Computed values

CaIn3Bi2 in C2/c, (110) surface, 11.2 Å film | r2SCAN+SOC (remark: doubtful: it includes the strain energy of another functional's geometry) | γ_surf: 0.3 J m⁻²
beta-Mn-type Al2CMo3 | GGA-PBEsol | density of states N(E) averaged over approximately EF ± 0.4 eV: 0.663 states/eV per atom